{"compound": "a shorted capacitor of polar (Pca21) ZrO2 (001) between Mo(110) electrodes", "system": "8 cation planes thick, bcc Mo strained to fit the film, abrupt single-domain model, polarization counted from cubic fluorite, with 1/2 O removed and 1/2 F added for each outermost cation at its top interface, polarized away from the top interface", "method": "r2SCAN+rVV10", "remark": "not checked against measurements; includes any change in the interface's reconstruction", "energy change from the stoichiometric interface (relative to O2 and F2 at 0 K, uncorrected) [eV per O replaced]": 0.29}
{"compound": "Co monomer at an A step (square microfacet) on Re(0001)", "method": "transition-state theory on RPBE with r2SCAN+rVV10's prefactor", "remark": "the same calculation in r2SCAN+rVV10 missed its lab check on barriers; functionals disagree on its spin", "rate constant k(25 °C) per path for hops along the step's lower edge [s⁻¹]": 0.0028, "rate constant k(100 °C) per path for hops along the step's lower edge [s⁻¹]": 3.3, "rate constant k(250 °C) per path for hops along the step's lower edge [s⁻¹]": 11000, "rate constant k(400 °C) per path for hops along the step's lower edge [s⁻¹]": 930000}
{"compound": "SiMe3Cl adsorbed on fluorinated α-Al2O3(1-102), with 8.2 terminal F and 8.2 bridging F per nm²", "system": "coverage 0.82 × 10¹⁴ cm⁻², molecular state", "method": "ωB97M-V//r2SCAN+rVV10", "remark": "not checked against measurements; the surface is metastable, as it has a lower form; a bond of the surface opens", "electronic adsorption energy ΔE_ads, exothermic negative [eV]": -1.24}
{"compound": "amorphous In-Ga-Zn oxide (In:Ga:Zn = 1:2:1)", "system": "O atom (bonded to 1 In, 2 Ga and 1 Zn; 2.91 Å from the defect) at an O vacancy holding one H (charge -1; as H on metal; the missing O was bonded to 1 In and 2 Ga; nearest metals Ga at 1.9 Å, In at 2.0 Å, Ga at 2.5 Å, Zn at 2.7 Å and In at 3.1 Å)", "method": "LAK on r2SCAN geometries", "remark": "such values missed their lab check; a learned potential made the glass; metals trap two of the electrons, and in HSE06 such forms are almost never as stable as charge +1; includes a lasting rearrangement of the glass", "C_Q (e²qQ/h) of ¹⁷O [MHz]": -2.23}
{"compound": "amorphous indium-gallium oxide (1:2 In:Ga)", "system": "O atom (of a hydroxyl; neighbours Ga at 1.96 Å (which has 4 O), Ga at 2.23 Å (5 O), In at 2.38 Å (6 O); H at 0.970 Å; 0.97 Å from the defect) at an O vacancy holding two H (charge +2; as one H on metal and a hydroxyl; the missing O was bonded to 3 Ga; nearest metals Ga at 1.8 Å, Ga at 2.3 Å, Ga at 2.7 Å, Ga at 3.0 Å and Ga at 3.0 Å)", "method": "HSE06 on r2SCAN geometries", "remark": "such values missed their lab check; a learned potential made the glass; the sign means little, as η is near 1", "C_Q (e²qQ/h) of ¹⁷O [MHz]": -6.31, "η (EFG)": 0.91}
{"compound": "gas-phase dissociative ionization e⁻ + SbCl3(PMe3) → SbCl2(PMe3)⁺ + Cl + 2 e⁻", "method": "CCSD(T)//ωB97X-D3(BJ)", "remark": "not checked against measurements", "thermodynamic energy threshold E_thr at 0 K [eV]": 9.10}
{"compound": "Ge", "space_group": "Fd-3m, no. 227", "system": "substitutional Ti on the Ge site at the 30° Shockley partial dislocation, Burgers vector 1/6⟨112⟩, line along ⟨110⟩, glide plane (111), core structure: glide set, with its core atoms paired along the line, one defect per 16.1 Å of line", "method": "DFT-r2SCAN", "remark": "this method missed its lab check in Si", "binding energy to the dislocation (positive = attractive) at a Fermi level 0.09 eV above the VBM [eV]": 0.84, "binding energy to the dislocation (positive = attractive) at a Fermi level 0.23 eV above the VBM [eV]": 0.84}
{"compound": "Pb-doped Sr4Ti3O10 (Ruddlesden-Popper phase, 1 Sr replaced per 2 formula units)", "system": "unstressed, P1 symmetry, parent RP cell axes ordered a ≤ b", "method": "r2SCAN+rVV10", "remark": "not checked against measurements", "a [Å]": 3.892, "unit cell parameter b [Å]": 3.901, "c-axis length [Å]": 28.169, "volume per f.u. [Å3]": 213.82, "mean angle subtended at a shared anion by adjacent octahedral cations [degrees]": 176.1, "largest cell-angle deviation Δθ_max from 90° [degrees]": 0.5}
{"compound": "amorphous indium-gallium oxide (3:1 In:Ga)", "system": "O atom (bonded to 4 In; 3.70 Å from the defect) at an O vacancy holding one H (charge +1; as H on metal; the missing O was bonded to 3 In and 1 Ga; nearest metals In at 2.1 Å, Ga at 2.2 Å, In at 2.2 Å, In at 2.5 Å and In at 3.4 Å)", "method": "DFT-r2SCAN", "remark": "such values missed their lab check; a learned potential made the glass", "C_Q (e²qQ/h) of ¹⁷O [MHz]": -1.84, "η (EFG)": 0.66}
{"compound": "isolated slab with 6 metal-atom layers built from bulk antipolar Pbca ZrO2 in the (001) orientation", "system": "a × b × c = 10.1 × 5.3 × 5.1 Å for indexing, unterminated, 1 Si_Zr in a 53 Å² surface cell, dopants in the surface-most cation layer", "method": "one-shot HSE06 on r2SCAN+rVV10 orbitals and geometries", "remark": "the same calculation in r2SCAN+rVV10 missed its lab check", "segregation energy relative to the film center (negative = favorable) [eV per Si]": -2.485}
{"compound": "CH3CH2OH adsorbate on Mo(110) precovered with ethylcyclopentadienyl at an areal density of 2.3 nm⁻²", "system": "A = 1.75 nm²", "method": "rev-vdW-DF2", "remark": "this method missed its lab check on clean surfaces; the clean surface's cell may differ in width; it binds differently on the clean surface", "ΔE_ads relative to the clean surface (positive = weaker adsorption) [eV]": 0.45}
{"compound": "4H-SiC", "system": "Al substitutional on Si neighboring a vanadium substitutional on Si, ground-state structure at each charge state q", "method": "DD-r2SCAN", "remark": "not checked against measurements", "E(0/-) - E_VBM [eV]": 1.70, "d(E_T − E_V)/dp, 0/-1 level [meV/GPa]": 14, "pressure coefficient of E_C − ε(0/-1) [meV/GPa]": -11}
{"compound": "cyclic adsorbate cyclo[CCCH2CH2CCCH2CH2] on an Ir(100) slab", "method": "optB88-vdW//rev-vdW-DF2", "remark": "the same calculation in rev-vdW-DF2 missed its lab check", "ΔE_form (ref. CH4(g) and H2(g)) [eV]": 6.07}
{"compound": "SiH2(GeH3)–GeH3 + H2O (aqueous Si–Ge cleavage, SiGe cluster model)", "system": "2 additional explicit water molecules, pure water, direct pathway without an adduct", "method": "LC-ωPBE-D3(BJ)/SMD//B3LYP-D4", "remark": "this method missed its lab check; no saddle was found, so a constrained structure stands in for it", "TS1 Gibbs energy at 25 °C referenced to the separated reactants (silicon–oxygen bond formation, silicon–germanium bond cleavage and hydrogen transfer) [kJ mol⁻¹]": 147.0}
{"compound": "monoclinic HfO2", "space_group": "P21/c", "system": "Lu on Hf's site next to Sn on Hf's site, charge 0, spin 1/2, about C1 symmetry, nucleus: O with 3 Hf at 2.15 to 2.21 Å and 1 O at 2.24 Å, with the most spin", "method": "DFT-HSE06", "l = 1 component of the spin population in the atom's PAW sphere [electrons]": 0.487}
{"compound": "hydroxylated (-111) face of monoclinic-phase ZrO2 bearing 4.5 bridging OH groups per square nanometer", "system": "C atom (bonded to H and 3 F) of intact adsorbed CHF3, surface coverage 0.75 nm⁻²", "method": "r2SCAN ΔSCF on r2SCAN+rVV10 geometries", "remark": "not checked against measurements", "initial-state contribution to the C 1s core-level shift relative to C bonded to H and 3 F in gaseous CHF3 [eV]": 0.05}